Computed values

When a Ga-for-Al substitution (Ga(Al)) in AlIrLa (space group P-62m) (doped with 11.1% gallium) is calculated with r²SCAN, the lattice parameter a is 7.122 Å, the c is 4.283 Å, the avg. dopant–NN distance (6 neighbors) is 2.827 Å and the volume change per atom is 0.014 %.
When Be2SrPAs (space group I4mm) is calculated with LDA, the hole effective mass (harmonic mean over directions) is 0.185 m₀.
We ran vdW-DF-cx on a (110) slab of SnCuPdSc (space group F-43m) (film thickness 9.1 Å) and found that its electronic density of states near the Fermi level (within about 0.2 eV) is 0.506 states/eV per atom.
When Sc2SiGeO7 (space group P2_1) is calculated with HSE (remark: doubtful: it includes the strain energy of another functional's geometry), the energy of mixing ΔE_mix (reference states: Sc2Si2O7 and Sc2Ge2O7, both in space group P21/c) is 5.000 meV/atom.
We ran GGA-PBEsol on an Au-for-Si substitution (Au(Si)) in alpha-quartz SiO2 (doped with 8.33% gold) and found that its total spin moment ms of the cell is 1 μ_B and its maximum local spin moment is 0.203 μ_B.
We ran GGA-PBEsol on a (10-10) slab of AlSr (t ≈ 12 Å, outermost Al atoms replaced with In) and found that its electron work function is 2.96 eV.
We ran GGA-PBEsol on Ga substituting for Hg in TlHgAsS3 (space group Cmce) (1 in 4) and found that its b is 9.025 Å and its c is 15.93 Å.
When a (110) slab of CuTiZr2 (space group P4/mmm) (film thickness 10.8 Å) is calculated with r²SCAN+D3(BJ)-ATM, the surface energy γ is 1.97 J/m².
We ran MS-PBEl on a neutral Zn vacancy defect (Vac(Zn)) in Al2Zn4Ca (space group I4/mmm) (cell size N_atoms = 28) and found that its electronic density of states near the Fermi level (within about 0.4 eV) is 0.341 states/eV per atom.
When a (11-20) slab of W2Zr2C3 (space group R-3m) (film thickness 6.3 Å) is calculated with HSE12s, the electron work function is 3.35 eV.
We ran DD-RSH-CAM on a neutral Al vacancy defect (Vac(Al)) (5-fold site) in Al4Y4O11 (space group Pm) (cell size N_atoms = 38) and found that its calculated maximum bandgap in the neighbourhood of the Fermi energy is 2.908 eV, its calculated HOMO-LUMO gap is 2.455 eV, its total spin moment ms of the cell is 1 μ_B and its maximum local spin moment is 0.034 μ_B.
We ran GGA-PBEsol on a (001) slab of Al3Y2Si2 (space group C2/m) (film thickness 12.9 Å) and found that its surface energy γ is 1.38 J/m².
When PbMgS2 (space group R-3m) is calculated with LDA, the hole effective mass (harmonic mean over directions) is 0.302 m₀.
We ran GGA-PBEsol on a (010) slab of AgCs2Cl7 (space group I4/mmm) (film thickness 3.8 Å) and found that its electron affinity is 5.85 eV.
We ran PET-MAD-S 1.6 (machine-learned potential) on BiTi2Zr2Sb (space group I4mm) (remark: without LO-TO splitting) and found that its highest Γ-point phonon frequency is 277 1/cm.
When a (100) slab of Co2SrGeN (space group Cmcm) (film thickness 5.8 Å) is calculated with r²SCAN+rVV10, the electron work function is 3.77 eV.
We ran BEEF-vdW on a Sn-for-In substitution (Sn(In)) (9-fold site) in In3PtLa (space group I4mm) (sublattice concentration 1/15) and found that its electronic density of states near the Fermi level (within about 0.4 eV) is 0.489 states/eV per atom.
We ran GGA-PBEsol on La3Mg2B (space group P2/m) and found that its lattice parameter a is 5.480 Å, its b is 3.471 Å, its c is 9.145 Å, its crystal density is 4.761 g/cm3, its mean nearest-neighbour distance is 2.865 Å and its average distance d_avg from B to the 6 nearest atoms is 2.694 Å.
When a neutral Ca vacancy defect (Vac(Ca)) in Cu2MgCa2 (space group P-3m1) (cell size N_atoms = 30) is calculated with r²SCAN, the average outward breathing displacement of the defect's nearest neighbours is -0.023 Å and the maximum atomic displacement in the host lattice is 0.141 Å.
When a 2D slab of Pt3Ti2S5Se5 (space group Cm) (1 monolayer) is calculated with HSE06+D3(BJ) (remark: doubtful: this k-mesh is coarse for a metal), the ionization potential (IP) is 6.24 eV.
When the neutral O interstitial (O(i)) in ordered Sn0.125Ge0.125Si0.75 (space group P3m1) (cell size N_atoms = 32) is calculated with r²SCAN, the maximum atomic displacement in the host lattice is 0.370 Å.
When a (11-20) slab of CoPdO2 delafossite (film thickness 5.6 Å) is calculated with GGA-PBEsol, the magnetic moment per atom is 0.22 μB per atom.
We ran HSE12 on the (10-10) surface of V2W (space group P63/mmc) (8.5 Å film) and found that its electronic density of states near the Fermi level (within about 0.2 eV) is 0.474 states/eV per atom.
We ran GAM on a neutral Sb vacancy (site 1 of 6) in Ga6AlAsSb6 (space group R3m) (42-atom cell, from the pure elements) (remark: doubtful: it includes the strain energy of another functional's geometry) and found that its formation energy is 1.88 eV.
When a (10-10) slab of LiCl (space group P6_3/mmc) (film thickness 12.3 Å) is calculated with HSE12s, the ionization potential (IP) is 8.65 eV.
We ran LDA (VWN) on CrRh3 (space group Pm-3m) and found that its electronic density of states near the Fermi level (within about 0.2 eV) is 0.972 states/eV per atom, its mean magnitude of the group velocity on the Fermi surface is 4.707 10⁵ m/s, its electron spin polarization in an energy window around EF is 39.53 % and its maximum local spin moment is 1.588 μ_B.
We ran TASK on a (100) film of PdAu2Sn6 (about 10 Å thick (on the ordered crystal's own axes)) and found that its electron work function is 4.21 eV.
We ran GGA-PBEsol on an Al-for-Ga substitution (Al(Ga)) in GaAg2BSe4 (space group I-4) (sublattice concentration 1/4) and found that its calculated maximum bandgap in the neighbourhood of the Fermi energy is 0.912 eV and its calculated HOMO-LUMO gap is 0.912 eV.
When Ge6C (space group R3m) is calculated with r²SCAN, the electronic density of states near the Fermi level (within about 0.4 eV) is 0.078 states/eV per atom.
When La4PtCu3 (space group Pmm2) is calculated with r²SCAN+rVV10, the formation energy is -0.41 eV per atom.
When the (010) surface of SrCuBiSe3 (space group P21/m) (8.2 Å film) is calculated with HISS+SOC, the electron affinity is 3.64 eV.
We ran MACE-MPA-0 (machine-learned potential) on V6B3C (space group C2/m) and found that its VRH shear modulus G is 91.98 GPa, its polycrystalline Young's modulus (Hill) is 243.1 GPa, its highest zone-center phonon frequency of the computed cell is 546.3 1/cm, its energy of mixing ΔE_mix (reference states: V3C2 and V3B2, both in space group Cmcm) is -56.29 meV/atom, its Poisson's ratio (Voigt–Reuss–Hill average) is 0.321 and its longitudinal wave velocity of the polycrystalline aggregate is 7.844 km/s.